Computed values

Bi atom inserted into amorphous W39Si23N38, atom relaxed after insertion at the largest voids, unweighted mean over sites / r²SCAN (remark: this method missed its lab check; a learned potential made the glass; the glass settled further at some sites; single hops understate the barrier to diffusion) / activation energy of the lowest-barrier elementary jump: 1.92 eV